Calculated properties

According to r2SCAN+D3(BJ), K2BaSi4 (Ima2) (+0.8% [010] uniaxial strain) has a calculated band-gap energy of 1.38 eV.

According to PBEsol, CdZn3Te4 (Pm) has a calculated band-gap energy of 1.00 eV.

According to mBJ, Pb2ZrTiO6 (lead zirconate titanate 50/50) (P4mm) has a calculated band-gap energy of 3.07 eV.

According to r²SCAN, AuNiPdSn (P3m1) (biaxially strained by +2.4% in the (11-20) plane, cell otherwise fixed) has a calculated band-gap energy of 0.00 eV.

According to LDA, ZnHgSeTe (Pmm2) (under biaxial strain of +1.5% in the (001) plane) has a calculated band-gap energy of 0.00 eV.

According to LDA+U, TiO2 (titania) (P3221) has a calculated band-gap energy of 3.82 eV. As measured, TiO2 (anatase, I41/amd) has a band gap of 3.2 eV (bulk value).

At the LDA level, NiSe2 (nickel diselenide) (Pa-3) (under biaxial strain of -1.5% in the (111) plane) shows a calculated band-gap energy of 0.00 eV.

According to PBEsol, cubic elpasolite Cs2KYF6 has a calculated band-gap energy of 7.00 eV.

According to PBE0@PBE, Pb4S2SeTe (Pmm2) (at 2 GPa) has a calculated band-gap energy of 0.99 eV.

According to PBEsol, GeSi2O6 (C222) (+0.5% uniaxial strain along [010]) has a calculated band-gap energy of 4.58 eV.

At the PBEsol level, TaVMoO8 (Cm) (biaxially strained by -2.25% in the (010) plane, cell otherwise fixed) shows a calculated band-gap energy of 1.09 eV.

At the PBE level, Ti2NbAl5 (Pmm2) (under biaxial strain of -1% in the (100) plane) shows a calculated band-gap energy of 0.00 eV.

According to HSE06, WZ gallium(III) arsenide (biaxially strained by +3% in the (0001) plane, cell otherwise fixed) has a calculated band-gap energy of 0.60 eV. In experiments on unstrained GaAs (phase not stated), the band gap is 1.42 eV (300 K, from Varshni fit).

According to HSE06@PBE, Cd2SSe (P-4m2) (-1.5% biaxial strain in the (001) plane) has a calculated band-gap energy of 1.61 eV.

At the optB88-vdW level, theta-Al2O3 (C2/m) (at 2.5 GPa) shows a calculated band-gap energy of 4.81 eV. In the lab, Al2O3 (θ, C2/m) at ambient pressure shows a band gap of 7.4 eV.

At the revTPSS level, WRu4Ir (Amm2) (-2.4% uniaxial strain along [100]) shows a calculated band-gap energy of 0.00 eV.

At the GFN1-xTB (tight binding) level, W2Mo2S7Se (P3m1) (biaxially strained by +2% in the (0001) plane, cell otherwise fixed) (remark: doubtful: it relaxed to a cell whose proportions differ from the given one's by over 8%) shows a calculated band-gap energy of 0.22 eV.

According to PBE, CdZnSi (P-6m2) (at 4 GPa) has a calculated band-gap energy of 0.00 eV.

According to HSE06, SnSi3Ge4 (Pm) has a calculated band-gap energy of 0.52 eV.

According to mBJ, Mg2TiSiO6 (R3) (+1.6% biaxial strain in the (10-10) plane) has a calculated band-gap energy of 4.53 eV.

At the r2SCAN+rVV10 level, Co4SiGe (P-6m2) shows a calculated band-gap energy of 0.00 eV.

At the HSE06@PBE level, SnSi5N8 (R-3m) shows a calculated band-gap energy of 3.80 eV.

According to r²SCAN, Ti3Se4Te2 (P-3m1) (in the unit cell of Ti3S4Te2) has a calculated band-gap energy of 0.00 eV.

At the HSE06@PBE level, MgCdSe2 (R3m) (in the unit cell of MgCdS2) shows a calculated band-gap energy of 2.49 eV.

According to rev-vdW-DF2, MoSe2 (molybdenum(IV) selenide) (Pa-3) (pressurized to 1.5 GPa) has a calculated band-gap energy of 0.00 eV. When MoSe2 (P63/mmc) at ambient pressure is measured, the band gap is 1.1 eV (indirect).

At the HSE06 level, Al2PAs (R3m) shows a calculated band-gap energy of 2.03 eV.

At the HSE06@PBE level, Na3AsS4 (sodium tetrathioarsenate) (P-43m) (in the unit cell of Na3TaS4) shows a calculated band-gap energy of 3.89 eV.

According to HSE06@PBE, tetragonal hafnium dioxide has a calculated band-gap energy of 6.40 eV. As measured, HfO2 (monoclinic, P21/c) has a band gap of 5.7 eV.

At the PBEsol level, HfZr4C2O3 (R-3m) shows a calculated band-gap energy of 0.00 eV.

According to HSE06, Mg3SeTe2 (P3m1) has a calculated band-gap energy of 2.73 eV.

At the TPSS level, Ge4SSe7 (Pm) shows a calculated band-gap energy of 0.00 eV.

According to HSE06@PBE, wurtzite ZnS (P63mc) (+2.25% uniaxial strain along [0001]) has a calculated band-gap energy of 3.30 eV. When unstrained ZnS (2H, P63mc) is measured, the band gap is 3.91 eV (2 K, gap at Gamma).